Calculated properties

Within r²SCAN, Sr2Pt6AlP (space group R-3m) is found to have an electronic density of states at the Fermi level N(EF) of 0.35 per eV per atom.
Ti3Zn4 (space group P63/m) was studied in r²SCAN, where its electronic density of states at the Fermi level N(EF) equals 0.54 per eV per atom.
PtZn2 (space group Pnma) was studied in r²SCAN, where its electronic density of states at the Fermi level N(EF) equals 0.22 per eV per atom.
MnPd5Zn6 (space group Immm) was studied in r²SCAN, where its electronic density of states at the Fermi level N(EF) equals 0.26 per eV per atom.
Within r²SCAN, Ba2Au2Al6Si3 (space group I4mm) is found to have an electronic density of states at the Fermi level N(EF) of 0.33 per eV per atom.
Ti4O (space group Pmmm) was studied in r²SCAN, where its electronic density of states at the Fermi level N(EF) equals 0.66 per eV per atom.
Within r²SCAN, Ag4CuSn3Se8 (space group C2/m) is found to have an electronic density of states at the Fermi level N(EF) of 0.28 per eV per atom.
CoRuGaAl (space group F-43m) was studied in r²SCAN, where its electronic density of states at the Fermi level N(EF) equals 0.27 per eV per atom.
Within r²SCAN, HfNbRu2 (space group P4/mmm) is found to have an electronic density of states at the Fermi level N(EF) of 0.83 per eV per atom.
Ag3PbBr2F6 (space group C2/m) was studied in r²SCAN, where its electronic density of states at the Fermi level N(EF) equals 0.38 per eV per atom.
Within r²SCAN, BaAgAlSn2 (space group I-4m2) is found to have an electronic density of states at the Fermi level N(EF) of 0.22 per eV per atom.
Within r2SCAN+rVV10, La4Bi2N (space group P2_1/m) is found to have an electronic density of states at the Fermi level N(EF) of 0.58 per eV per atom.